First-principles data

| Formula | Symmetry | Method | Bulk modulus K [GPa] |
|---|---|---|---|
| ordered BaSn$_{2.75}$Ge$_{0.25}$ | Imm2, No. 44 | MACE-MPA-0 (machine-learned potential) | 36 |
| Cu2SnTeS2 | Cc | SevenNet-0 (machine-learned potential) | 52 |
| Zr2Ti4NbN7 | R-3m | PET-OMAD-S (machine-learned potential) | 258 |
| In$_3$Hg$_2$Li$_3$Se$_8$ | P-4, No. 81 | DFT (r2SCAN) | 37 |
| Mo$_6$Nb$_2$CN$_7$ | P3m1, No. 156 | PET-OMat-S (machine-learned potential) | 341 |
| Sn$_2$Zn$_4$Sc$_3$ | P-62m, No. 189 | MACE-MPA-0 (machine-learned potential) | 75 |
| Mo$_4$W$_3$Ta$_2$ | P-3m1, No. 164 | PET-OMat-S (machine-learned potential) | 256 |
| TiVO4 | Pmc21 | SevenNet-0 (machine-learned potential) | 66 |
| ordered Sc$_{0.5}$In$_{0.5}$N | Pmc2$_1$, No. 26 | DFT-PBEsol | 139 |
| TiZrB | Cm, No. 8 | SevenNet-l3i5 (machine-learned potential) | 133 |
| ordered BaSn$_{0.75}$Ge$_{2.25}$ | Cm, No. 8 | MACE-MPA-0 (machine-learned potential) | 41 |
| InAl2B2As5 | Cm | DFT-PBEsol | 82 |
| AlCuPt$_2$ | Pmmm, No. 47 | PET-OMAD-S (machine-learned potential) | 202 |
| HgPtCs$_2$Br$_6$ | I4/mmm, No. 139 | PET-OMat-S (machine-learned potential) | 11 |
| BiInCuCo | Pmn2$_1$, No. 31 | DFT-PBEsol | 104 |
| ZrSc$_8$N$_6$ | R-3, No. 148 | DFT-PBEsol | 133 |